Calculated properties

Within r2SCAN, a neutral Bi vacancy in Bi3Se3O in P63/m (28-atom cell) (remark: doubtful) is found to have a DOS within ~0.4 eV of E_F of 0.168 states/eV per atom.
Within HSE06, a neutral S vacancy (site 2 of 3) in SrCuTaS4 in P2_1/m, No. 11 (28-atom cell) is found to have a theoretical largest gap near E_F of 2.441 eV and a theoretical gap between the highest occupied and lowest unoccupied levels of 2.441 eV.
Within HSE06+D3(BJ), AuGaTe2 in Ibam, No. 72 is found to have an electron effective mass of 0.15 m_0.
Within PBEsol+DMFT, CrCuAl2 in P4/mmm, No. 123 is found to have a highest long-lived on-site d-electron moment in the paramagnetic (PM) phase of 1.781 μB and a maximum equal-time d-shell moment of 2.566 μB.
Within HSE06, Zn2SnSiAs4 in I-42m, No. 121 is found to have a lattice parameter a of 5.710 Å, a c lattice constant of 11.50 Å, a D_calc of 5.114 g cm⁻³, a mean NN distance of 2.429 Å and a shortest interatomic distance d_min of 2.377 Å.
Within PET-OMat-S (machine-learned potential), a sheet of TiSe2 in P63/mmc (1 layer) (remark: doubtful: it includes the strain energy of another functional's geometry) is found to have a formation energy of -1.11 eV atom⁻¹.
Within PBEsol, Ta2IrAl3 in P6_3/mmc, No. 194 is found to have an atomic volume of 15.2 Å^3/atom.
Within SCAN+rVV10, a neutral Al antisite on the As site in InAl4AsSb4 in R3m, No. 160 (70-atom cell, from the pure elements) (remark: doubtful: it includes the strain energy of another functional's geometry) is found to have a formation energy of 2.43 eV.
Ta4V3C7 in R-3m, No. 166 was studied in r2SCAN, where its lattice parameter a equals 3.083 Å and its c lattice constant equals 52.16 Å.
Within r2SCAN, a Ni-for-Ga substitution (site 2 of 2) in beta-Ga2Se3 in Cc, No. 9 (8.33% Ni) is found to have a net spin magnetisation per cell of 3 μB and a maximum atom-resolved spin moment of 1.424 μB.
Within r2SCAN+D3(BJ)-ATM, a neutral Pt vacancy (10-fold site) in Pt5SnSb in P4/mmm, No. 123 (28-atom cell, from the pure elements) is found to have a formation energy of 0.77 eV.
A neutral P vacancy in Ta2BP in P6_3/mmc, No. 194 (32-atom cell, from the pure elements) was studied in r2SCAN, where its formation energy equals 3.75 eV.
Neutral interstitial Cu in TlAsTe2 in R3m, No. 160 (28-atom cell) was studied in HSE06, where its theoretical largest gap near E_F equals 0.616 eV and its theoretical gap between the highest occupied and lowest unoccupied levels equals 0.000 eV. When undoped TlAsTe2 (amorphous) is measured, the optical gap is 0.62 eV (300 K).
Within optB88-vdW, the (11-20) surface of ZnMoN2 in P63mc (4.3 Å film) is found to have an E_vac − E_VBM of 4.98 eV.
A neutral Sn vacancy (site 2 of 3) in Ca2IrSn8 in P4/mmm, No. 123 (33-atom cell, from the pure elements) was studied in PBEsol, where its formation energy equals 0.93 eV.
Within HSE06, a CoVO4(1 1 0) slab in Cmcm, No. 63 (13.5 Å film) (remark: doubtful) is found to have a conduction band minimum below the vacuum level of 4.27 eV.